First-principles data

Crystal & Space group & System & Theory & Remark & Result & lab value \\
\hline
Li2CN2 & #139 & - & r²SCAN & - & position of the strongest infrared absorption band 2058 cm⁻¹; intensity of the strongest IR band 2656 km/mol; ΣI_IR 4095 km/mol; max. polar LO freq. 2215 cm⁻¹ & - \\
BiLaO2Te & #107 & hole carriers & HSE06+SOC & - & absolute Seebeck coefficient S(T = 600 K) at doping level N = 1e+18 cm⁻³ 737 μV K⁻¹; absolute Seebeck coefficient S(T = 600 K) at doping level N = 1e+19 cm⁻³ 539 μV K⁻¹; absolute Seebeck coefficient S(T = 600 K) at doping level N = 1e+20 cm⁻³ 341 μV K⁻¹; absolute Seebeck coefficient S(T = 600 K) at doping level N = 1e+21 cm⁻³ 148 μV K⁻¹ & - \\
CrAg2O4 & #227 & - & r²SCAN & - & one-dimensional rms displacement of Ag atoms at 298 K 0.147 Å; one-dimensional rms displacement of Cr atoms at 298 K 0.123 Å; one-dimensional rms displacement of O atoms at 298 K 0.150 Å & - \\
SnHgEu & #186 & - & r²SCAN & - & √⟨u_c²⟩ of Eu at 298 K 0.108 Å; rms vibrational amplitude of europium in a direction perpendicular to c at 298 K 0.112 Å; √⟨u_c²⟩ of Hg at 298 K 0.153 Å; rms vibrational amplitude of mercury in a direction perpendicular to c at 298 K 0.109 Å; √⟨u_c²⟩ of Sn at 298 K 0.109 Å; rms vibrational amplitude of tin in a direction perpendicular to c at 298 K 0.097 Å & - \\
Cu2SO4 & #70 & n-type conduction & r2SCAN+SOC & - & highest power factor normalised by the relaxation time at 300 K 4.3 ×10¹⁰ W/(m K² s); highest power factor normalised by the relaxation time at 600 K 12 ×10¹⁰ W/(m K² s); highest power factor normalised by the relaxation time at 900 K 21 ×10¹⁰ W/(m K² s) & - \\
La2NCl3 & #72 & n-type conduction & HSE06+SOC & - & maximum PF/τ at 300 K with a Seebeck coefficient of at least 100 μV/K in magnitude 8.4 ×10¹⁰ W/(m K² s) & - \\
CaNi3(P2O7)2 & P21/c & - & r2SCAN+U & - & percent change in lattice parameter a per 1% change in volume 0.39; percentage b-axis strain at 1% volumetric strain 0.41; percent c-axis strain at 1% volumetric strain 0.23 & - \\
Cr3AlMn2Se8 & #166 & calculated at 600 K & r²SCAN & - & median heat-carrier MFP 48 nm; median group velocity v_g of the heat carriers 2.4 km s⁻¹; median lifetime of the phonons responsible for heat conduction 17 ps & - \\
Ti4GaN3 & #194 & - & r²SCAN & - & average phonon wavenumber 369 cm⁻¹; Debye temperature θ_D from the average phonon frequency 708 K; maximum phonon gap width Δω_max 93 cm⁻¹; zero-point energy (ZPE) 68.6 meV atom⁻¹; specific heat at constant volume at 298 K 0.498 kJ/(kg K) & - \\
hexagonal SnMn3 & - & - & r²SCAN & - & direction-averaged coefficient of linear thermal expansion (CLTE) at 300 K 16.5 ×10⁻⁶ K⁻¹; average linear CTE (300–1000 K) 17.0 ×10⁻⁶ K⁻¹; direction-averaged linear thermal expansivity at 300 K from a full quasi-harmonic calculation 17.8 ×10⁻⁶ K⁻¹; Grüneisen parameter γ at 300 K 1.52; thermal pressure coefficient γ_V at 300 K 3.7 MPa/K; relative volume increase due to zero-point motion 0.58 % of volume & - \\
beta-Ga2Se3 & #9 & calculated at 300 K & r²SCAN & - & phonon thermal conductivity 5.3 W/m·K; isotopically pure lattice thermal conductivity 5.4 W/m·K; lattice contribution to the thermal conductivity with 100 nm grains 2.9 W/m·K; thermal diffusivity α (lattice only) 3.4 mm²/s; isochoric heat capacity per unit volume 1.55 MJ/(m³ K); anharmonic phonon line width in % of frequency (heat-capacity-weighted average) 0.97 & Ga2Se3 (phase not stated): thermal conductivity = 0.005 W/(cm K) (298 K, lattice part) \\
Pr4O8PCl & #31 & - & r²SCAN & without LO-TO splitting & maximum zone-center phonon frequency (no LO-TO splitting) 1075 cm⁻¹ & - \\
MoScLaO6 & #149 & hole carriers & r2SCAN+SOC & - & absolute Seebeck coefficient S(T = 900 K) at doping level N = 1e+18 cm⁻³ 840 μV K⁻¹; absolute Seebeck coefficient S(T = 900 K) at doping level N = 1e+19 cm⁻³ 641 μV K⁻¹; absolute Seebeck coefficient S(T = 900 K) at doping level N = 1e+20 cm⁻³ 443 μV K⁻¹; absolute Seebeck coefficient S(T = 900 K) at doping level N = 1e+21 cm⁻³ 248 μV K⁻¹ & - \\
YBO3 & Cmcm & - & r²SCAN & - & max. polar LO freq. 1201 cm⁻¹ & - \\
Rh4Zr3 & #148 & - & r²SCAN & - & percent change in lattice parameter a per 1% change in volume 0.34; percent c-axis strain at 1% volumetric strain 0.32 & - \\
Sr3BaSb2O & #107 & - & r2SCAN and r2SCAN+rVV10 & signs depend on the cell's orientation & ionic contribution to the clamped EO tensor element r33 2.15 pm/V; ionic contribution to the clamped EO tensor element r13 -2.02 pm/V; ionic contribution to the clamped EO tensor element r51 -1.40 pm/V & - \\
AlAgTe2 & #122 & calculated at 300 K & r2SCAN+rVV10 & - & median heat-carrier MFP 48 nm; median group velocity v_g of the heat carriers 1.6 km s⁻¹; median lifetime of the phonons responsible for heat conduction 26 ps & - \\
CaCr(PO4)2 & C2/m & - & r2SCAN+U & has imaginary modes & most negative phonon frequency -73 cm⁻¹ & - \\
ordered Mg0.5Cd0.5S & #115 & - & r²SCAN & - & NLO coefficient d_powder 5.95 pm/V; largest nonlinear optical coefficient d with fundamental and second harmonic polarised in the same direction 8.13 pm/V; Miller's delta 0.136 pm/V & - \\
Ac2SrH4S2 & #139 & - & r²SCAN & - & average on-site force constant of Sr 83 N/m; average on-site force constant of Ac 137 N/m; average on-site force constant of H 39 N/m; average on-site force constant of S 91 N/m & - \\
half-Heusler NiYSb & - & - & r2SCAN+SOC & The undoped crystal's own electrons and holes change the coefficient by 10 μV/K or more up to 10¹⁹ per cm³ at 600 K and up to 10²⁰ at 900 K, and the second set's often at heavier doping and lower temperature too. Those values hang on the gap, and on giving electrons and holes the same relaxation time. HSE06 gives these bands a gap of 0.39 eV & undoped electrical conductivity over relaxation time at 300 K 0.0042 ×10¹⁸ per Ω m s; undoped electrical conductivity over relaxation time at 600 K 0.38 ×10¹⁸ per Ω m s; undoped electrical conductivity over relaxation time at 900 K 2.1 ×10¹⁸ per Ω m s & - \\
Ni2SrGe2 & #139 & - & r²SCAN & - & ρ(300 K) 39 μΩ cm & - \\
Ce(HCO2)3 & #160 & - & r2SCAN+U and HSE06 & - & elastic modulus c11 125 GPa; elastic modulus c12 65.8 GPa; elastic modulus c13 51.5 GPa; elastic modulus c33 118 GPa; elastic modulus c44 28.8 GPa; elastic modulus c14 -8.9 GPa & - \\
SrLi4N2 & #141 & - & r²SCAN & - & specific heat at constant volume at 298 K 0.931 kJ/(kg K) & - \\